First-principles data

When tetragonal YTi2Co3 [P4/mmm, No. 123] is calculated with MACE-MPA-0 (machine-learned potential), the lowest optical phonon at the zone centre (negative if imaginary) is 76.35 cm⁻¹.
When tetragonal Ta5Mo4Pt [P4/mmm, No. 123] is calculated with PBEsol, the lowest optical phonon at the zone centre (negative if imaginary) is 42.68 cm⁻¹.
When tetragonal NaAlPo2 [I4/mcm, No. 140] is calculated with PBEsol, the lowest optical phonon at the zone centre (negative if imaginary) is 47.66 cm⁻¹.
We ran PBEsol on Ir8Co [I4/mmm] and found that its lowest optical phonon at the zone centre (negative if imaginary) is 118.2 cm⁻¹.
When hexagonal La3Rh2PtSn3 [P-62m, No. 189] is calculated with PBEsol, the lowest optical phonon at the zone centre (negative if imaginary) is 73.92 cm⁻¹.
When Pt5Ni4Cu [P4/mmm] is calculated with MACE-MPA-0 (machine-learned potential), the lowest optical phonon at the zone centre (negative if imaginary) is 43.43 cm⁻¹.
We ran PBEsol on monoclinic Fe2Zr3Si4 [C2/m, No. 12] and found that its lowest optical phonon at the zone centre (negative if imaginary) is 125.7 cm⁻¹.
We ran PET-OMat-S (machine-learned potential) on monoclinic RbVCl6 [C2/m, No. 12] (remark: doubtful: it relaxed to a cell whose proportions differ from the given one's by over 8%) and found that its lowest optical phonon at the zone centre (negative if imaginary) is 30.05 cm⁻¹.
We ran PBEsol on tetragonal Hf5Fe4Zn [P4/mmm, No. 123] and found that its lowest optical phonon at the zone centre (negative if imaginary) is 42.43 cm⁻¹.
When BaYZn2Ge2 [P-3m1] is calculated with PBEsol, the lowest optical phonon at the zone centre (negative if imaginary) is 54.79 cm⁻¹.
We ran PET-MAD-S 1.6 (machine-learned potential) on monoclinic Sr8RhAu2 [C2/m, No. 12] and found that its lowest optical phonon at the zone centre (negative if imaginary) is 15.22 cm⁻¹.
We ran PBEsol on Cu2InSe2S [Cc] and found that its lowest optical phonon at the zone centre (negative if imaginary) is 50.60 cm⁻¹.
When SrMgIrO6 [P312] is calculated with PBEsol, the lowest optical phonon at the zone centre (negative if imaginary) is 108.0 cm⁻¹.
We ran PBEsol on tetragonal ZrNi5Al4 [P4/mmm, No. 123] and found that its lowest optical phonon at the zone centre (negative if imaginary) is 86.68 cm⁻¹.
We ran PBEsol on tetragonal Au2ZnAt4 [I-42m, No. 121] and found that its lowest optical phonon at the zone centre (negative if imaginary) is 21.30 cm⁻¹.
We ran SevenNet-0 (machine-learned potential) on orthorhombic Zr3Ni [Cmcm, No. 63] and found that its lowest optical phonon at the zone centre (negative if imaginary) is 60.53 cm⁻¹.
When trigonal Rh3NiGa2 [P-3m1, No. 164] is calculated with MACE-MPA-0 (machine-learned potential), the lowest optical phonon at the zone centre (negative if imaginary) is 112.3 cm⁻¹.
We ran PBEsol on tetragonal Cu3SbTe4 [I-42m, No. 121] and found that its lowest optical phonon at the zone centre (negative if imaginary) is 49.15 cm⁻¹.
When hexagonal NbIrIn [P-62m, No. 189] is calculated with PBEsol, the lowest optical phonon at the zone centre (negative if imaginary) is 75.14 cm⁻¹.
We ran SevenNet-l3i5 (machine-learned potential) on tetragonal Mg2Rh2Al [P4/mbm, No. 127] and found that its lowest optical phonon at the zone centre (negative if imaginary) is 84.49 cm⁻¹.
We ran PBEsol on tetragonal ScPtCu [I4mm, No. 107] and found that its lowest optical phonon at the zone centre (negative if imaginary) is 127.0 cm⁻¹.
We ran PBEsol on tetragonal ScZr4N4 [I4/m, No. 87] and found that its lowest optical phonon at the zone centre (negative if imaginary) is 191.8 cm⁻¹.
When tetragonal MnNiN2 [I-42d, No. 122] is calculated with PBEsol, the lowest optical phonon at the zone centre (negative if imaginary) is -48.31 cm⁻¹.
When rhombohedral Ga4AlPSb4 [R3m, No. 160] is calculated with PET-OMAD-S (machine-learned potential), the lowest optical phonon at the zone centre (negative if imaginary) is 32.15 cm⁻¹.
When Hf2GaC [P63/mmc] is calculated with PET-OMat-S (machine-learned potential), the lowest optical phonon at the zone centre (negative if imaginary) is 48.19 cm⁻¹.
We ran PBEsol on hexagonal RhIn2 [P-62m, No. 189] and found that its lowest optical phonon at the zone centre (negative if imaginary) is 80.90 cm⁻¹.
When tetragonal BaAu2GaSi [P4/nmm, No. 129] is calculated with PBEsol, the lowest optical phonon at the zone centre (negative if imaginary) is 29.84 cm⁻¹.
When monoclinic FrAsSe3 [P21, No. 4] is calculated with PBEsol, the lowest optical phonon at the zone centre (negative if imaginary) is 23.62 cm⁻¹, the mean electronic relative permittivity is 6.842 and the long-wavelength refractive index (mean over directions) is 2.616.
When triclinic LaPd8In2 [P-1, No. 2] is calculated with PET-OMat-S (machine-learned potential), the lowest optical phonon at the zone centre (negative if imaginary) is 56.17 cm⁻¹.
We ran PBEsol on tetragonal Rb2CdF4 [I4/mmm, No. 139] and found that its lowest optical phonon at the zone centre (negative if imaginary) is 45.73 cm⁻¹.
When orthorhombic FeNi2 [Cmcm, No. 63] is calculated with MACE-MPA-0 (machine-learned potential), the lowest optical phonon at the zone centre (negative if imaginary) is 150.2 cm⁻¹.
When tetragonal HfZrTi2N4 [P4mm, No. 99] is calculated with PBEsol, the lowest optical phonon at the zone centre (negative if imaginary) is 132.8 cm⁻¹.